{"formula": "WMnPd14", "sg": "P4/mmm", "case": "neutral W-on-Pd antisite defect (W_{Pd}) (site 4 of 5), supercell of 32 atoms", "xc": "DFT (PBEsol)", "density of states within about 0.4 eV of the Fermi level [states/eV per atom]": 0.921, "spin polarisation near the Fermi level [%]": 2.32, "net spin moment of the cell [μB]": 7.503, "largest spin moment on one atom [μB]": 3.652}
{"formula": "LaY3Pd12", "sg": "P4/mmm", "case": "neutral interstitial Pd (Pd_{i}), supercell of 32 atoms", "xc": "DFT (PBEsol)", "density of states within about 0.4 eV of the Fermi level [states/eV per atom]": 0.479}
{"formula": "ε-titanium monoxide", "case": "Ce incorporated on the Ti sublattice (Ce_{Ti}) (6-fold site), 5.56% Ce doping", "xc": "DFT (r2SCAN)", "remark": "doubtful: the average over energy may be far from the value at the Fermi level itself, and can even change the other way", "density of states within about 0.4 eV of the Fermi level [states/eV per atom]": 0.324}
{"formula": "ordered Hf0.75Ti0.25Se2", "sg": "P2/m", "case": "As incorporated on the Se sublattice (As_{Se}) (site 3 of 4), 6.25% As doping", "xc": "vdW-DF-cx", "density of states within about 0.4 eV of the Fermi level [states/eV per atom]": 0.225}
{"formula": "YRu2BP", "sg": "Cmcm", "xc": "hybrid DFT (HSE06)", "density of states within about 0.4 eV of the Fermi level [states/eV per atom]": 0.375}
{"formula": "YIr4B4", "sg": "P42/n", "case": "O incorporated on the B sublattice (O_{B}), sublattice concentration 1/16", "xc": "hybrid DFT (HSE06)", "density of states within about 0.4 eV of the Fermi level [states/eV per atom]": 0.268}
{"formula": "Y9CuPd23Au3", "sg": "Cm", "xc": "DFT (r2SCAN)", "density of states within about 0.4 eV of the Fermi level [states/eV per atom]": 0.410}
{"formula": "Hf3Pt4Si4", "sg": "C2/m", "case": "Ni incorporated on the Si sublattice (Ni_{Si}) (next to 3 Hf and 6 Pt), sublattice concentration 1/12", "xc": "DFT (PBEsol)", "density of states within about 0.4 eV of the Fermi level [states/eV per atom]": 0.413}
{"formula": "LaAgSb2", "sg": "P4/nmm", "xc": "rev-vdW-DF2", "remark": "doubtful", "density of states within about 0.4 eV of the Fermi level [states/eV per atom]": 0.267}
{"formula": "Zr3S2Te4", "sg": "P3m1", "case": "Se incorporated on the S sublattice (Se_{S}) (site 1 of 2), 25% Se doping", "xc": "HSE06+D3(BJ)", "density of states within about 0.4 eV of the Fermi level [states/eV per atom]": 0.173}
{"formula": "Co6PdNi", "sg": "P3m1", "case": "Cu incorporated on the Co sublattice (Cu_{Co}) (site 5 of 6), 16.7% Cu doping", "xc": "hybrid DFT (HSE06)", "density of states within about 0.4 eV of the Fermi level [states/eV per atom]": 0.331, "spin polarisation near the Fermi level [%]": -29.43, "net spin moment of the cell [μB]": 11.32, "largest spin moment on one atom [μB]": 2.235}
{"formula": "Ca4PdAg", "sg": "P4/mmm", "case": "neutral Ag-on-Pd antisite defect (Ag_{Pd}), supercell of 24 atoms", "xc": "revTPSS", "density of states within about 0.4 eV of the Fermi level [states/eV per atom]": 0.631}
{"formula": "In3NPSb", "sg": "Cm", "case": "neutral In monovacancy (V_{In}) (site 6 of 6), supercell of 36 atoms", "xc": "DFT (r2SCAN)", "density of states within about 0.4 eV of the Fermi level [states/eV per atom]": 0.225}
{"formula": "γ-titanium aluminide", "sg": "P4/mmm", "case": "Lu incorporated on the Ti sublattice (Lu_{Ti}), sublattice concentration 1/16", "xc": "DFT (PBEsol)", "density of states within about 0.4 eV of the Fermi level [states/eV per atom]": 0.898}
{"formula": "RhPt3", "sg": "Pm-3m", "case": "Pd incorporated on the Pt sublattice (Pd_{Pt}), 3.7% Pd doping", "xc": "DFT (PBEsol)", "density of states within about 0.4 eV of the Fermi level [states/eV per atom]": 1.579}
{"formula": "ZrNi2Cu", "sg": "I4/mmm", "case": "neutral Zr-on-Ni antisite defect (Zr_{Ni}), supercell of 32 atoms", "xc": "DFT (r2SCAN)", "density of states within about 0.4 eV of the Fermi level [states/eV per atom]": 0.517}
{"formula": "Nb2C (niobium subcarbide)", "sg": "Pnnm", "xc": "SG4", "density of states within about 0.4 eV of the Fermi level [states/eV per atom]": 0.475}
{"formula": "BaSrScTiO6", "sg": "F-43m", "xc": "DFT (PBEsol)", "density of states within about 0.4 eV of the Fermi level [states/eV per atom]": 0.610, "shear modulus (Hill average) [GPa]": 84.48, "Young's modulus (Hill average) [GPa]": 214.2, "highest zone-centre vibration of the computed cell [cm⁻¹]": 756.9, "Poisson's ratio (Hill average)": 0.268, "longitudinal speed of sound in a polycrystal [km/s]": 7.102}
{"formula": "Ta4MoS3Se7", "sg": "Cm", "case": "Cl substituting for S (site 1 of 3), 1 in 9", "xc": "HSE06+D3(BJ)", "remark": "doubtful: the cells may differ in a second way, such as a distortion that only some of them made, so their differences needn't come from the stated change", "density of states within about 0.4 eV of the Fermi level [states/eV per atom]": 0.398}
{"formula": "Pt5SSe8Te", "sg": "P3m1", "case": "neutral S-on-Pt antisite defect (S_{Pt}) (site 1 of 5), supercell of 45 atoms", "xc": "r2SCAN+D3(BJ)", "density of states within about 0.4 eV of the Fermi level [states/eV per atom]": 0.224}
{"formula": "Pt5Se7STe2", "sg": "P-1", "case": "dopants on mutually distant sites", "xc": "HSE06+D3(BJ)", "density of states within about 0.4 eV of the Fermi level [states/eV per atom]": 0.159}
{"formula": "Au4Ag", "sg": "I4/mmm", "case": "neutral Ag interstitial, 25-atom cell", "xc": "DFT-LDA", "density of states within about 0.4 eV of the Fermi level [states/eV per atom]": 0.256}
{"formula": "MgZrCo", "sg": "Cmcm", "case": "neutral Co monovacancy (V_{Co}), supercell of 36 atoms", "xc": "DFT (r2SCAN)", "density of states within about 0.4 eV of the Fermi level [states/eV per atom]": 0.692}
{"formula": "Lu5Sn3", "sg": "P63/mcm", "xc": "DFT (r2SCAN)", "density of states within about 0.4 eV of the Fermi level [states/eV per atom]": 0.466}